DFT results

Q: What does HSE06 hybrid DFT give for Sc4La3BiO12 [P1, No. 1] (-2% biaxial strain in the (001) plane)?
A: The computed bandgap is 4.61 eV.

Task: estimate the r2SCAN meta-GGA result for Ruddlesden-Popper Sr3Fe2O6 (remark: not the ground state).
Answer: lattice parameter a 3.893 Å, c 19.97 Å, crystal density 5.165 g cm⁻³ and average nearest-neighbour interatomic distance 2.090 Å